Computed values

A PKA on the Hf sublattice of HfO2 (monoclinic baddeleyite, a < b < c, β = 99°, bonded to 7 O, 192-atom supercell at 0 K, recoil along [-0.66 0.46 -1], 10° from pointing at a bonded neighbour, impact parameter 0.4 Å to the O atom 2.2 Å ahead, single trajectory at 61.6 eV recoil energy) was studied in r2SCAN molecular dynamics, where its E_kin of the PKA at 93.93 fs equals 3.70 eV, its E_kin of the PKA at 138.92 fs equals 0.40 eV, its E_kin of the PKA at 207.36 fs equals 0.21 eV, its E_kin of the PKA at 309.34 fs equals 0.17 eV, its E_kin of the PKA at 463.69 fs equals 0.36 eV and its E_kin of the PKA at 694.69 fs equals 0.06 eV.

Within HSE06, F on O's site next to P on Si's site in Si2N2O in Cmc21 (charge -1, spin 1/2, about C1 symmetry, nucleus: F with 1 Si at 1.59 Å, part of the defect, 3.33 Å from the atom with the most spin) (remark: this charge is never the stable one) is found to have a Voronoi atomic spin population ρ of 0.000 electrons.

Within TASK, C_O + H near the interface of amorphous HfO2 on amorphous InGaZn4O7 (6.2 angstroms inside the InGaZn4O7 (amorphous) from interface 1) (remark: one site in one model; one charge is only metastable; the glass itself may hold the carrier; includes a wider rearrangement of the stack; an unsure charge correction; the same calculation in HSE06 missed its lab check) is found to have an E(+7/+5) − E_V, with E_V of amorphous InGaZn4O7 of 2.59 eV and an E(+5/+4) − E_V, with E_V of amorphous InGaZn4O7 of 3.11 eV.

Ga-site Tc in GaN (charge q = +2, electron spin 1, symmetry ≈ C_3v) was studied in HSE06, where its total spin-up minus spin-down population of the Ga atoms equals 0.15 electrons, its total spin-up minus spin-down population of the N atoms equals 0.40 electrons and its total spin-up minus spin-down population of the Tc atoms equals 1.45 electrons.

A H–B defect pair (H_{i}–B_{N}) in h-BN (at the measured lattice, charge +1, atom: N with 3 B at 1.40 to 1.48 Å, 2.2 Å from the defect) was studied in PBEsol ΔSCF on r2SCAN geometries (remark: such values missed their lab check), where its ΔBE(N 1s) vs. defect-free bulk equals 1.23 eV.

A Ti–Si defect pair (Ti_{Hf}–Si_{Hf}) in zircon-type HfSiO4 (charge +1, spin 1/2, about C1 symmetry, nucleus: Hf with 8 O at 2.07 to 2.48 Å, 2.16 Å from the atom with the most spin) was studied in PBEsol on HSE06 geometries, where its Voronoi atomic spin population ρ equals -0.008 electrons.

Within HSE06 ΔSCF, an O atom (bonded to 2 Si at 1.61 to 1.62 Å with an angle of 155°; 4.2 Å from the defect's centre; 0.3 Å into the amorphous SiO2 from the interface) at a Si vacancy with added 4 H (charge 0; 3.4 Å into the Si from the interface) in a stack of SiO2-covered Si(001) (model #3) (remark: atoms' shifts narrowly missed their lab check; one small model of the interface) is found to have a ΔE_B(O 1s) referenced to the average line position inside the a-SiO2 layer without the defect of -0.97 eV.

Within r2SCAN+rVV10, the etch step *Ga + *OH + HCl(g) + H2O(g) → *Ga-Cl + H2O(g) + H2O(g) (HCl turning OH into H2O, with H2O as the proton's relay) on fully OH- and H-capped GaAs(110), with one OH atop each uppermost Ga and one H atop each uppermost As (1.35 nm² surface cell) (remark: not checked against measurements; a higher saddle may lie on the way; a lower path may exist; the saddle covers only a later part of the step; the saddle covers only part of the step; the saddle may be that of another motion; the surface is metastable, as it has a lower form) is found to have an E_a,rev (from the adsorbed products) of 0.55 eV.

Hf-site Rh in HfZrO4 in Pc, monoclinic (ferroelectric orthorhombic phase with alternating (001) planes of Hf and Zr, q = -2, S = 1/2, near-C1 symmetry) was studied in HSE06, where its total spin-up minus spin-down population of the Hf atoms equals 0.00 electrons, its total spin-up minus spin-down population of the O atoms equals 0.16 electrons, its total spin-up minus spin-down population of the Rh atoms equals 0.83 electrons and its total spin-up minus spin-down population of the Zr atoms equals 0.00 electrons.

Al(iPr-amd)Cl2* → AlCl2* + iPr-amd* on Al-terminated Ni2Al3(10-11) (iPr-amd: N,N'-diisopropylacetamidinate) was studied in rev-vdW-DF2 (remark: this method missed its lab check), where its E_a from the adsorbed reactant equals 0.65 eV and its apparent activation energy relative to the gas-phase reactant equals -1.07 eV.

grain-boundary diffusion of Al along the (11-21)[1-100] symmetric tilt boundary of hcp Ru was studied in PBEsol (remark: the same calculation in r2SCAN missed its lab check), where its substitutional aluminum energy relative to the most stable aluminum state there equals 0.00 eV and its ΔE(Al_Ru–V_Ru) vs. the lowest-energy Al configuration there equals 1.95 eV.

The mean spectrum of 8 random O atoms in indium zinc oxide (amorphous, 1 In per 3 Zn) (undefected host, quenched structure no. 6, broadening width 1 eV, energies corrected to reproduce the experimental peak in ZnO) was studied in r2SCAN with a full core hole (remark: such values missed their lab check; a learned potential made the glass), where its photon energy at which the O K-edge absorption cross section first reaches 0.25 Mb equals 531.74 eV, its O K-edge XAS centroid (528–548 eV) equals 538.38 eV and its O K-edge absorption peak energy (single peak) equals 534.1 eV.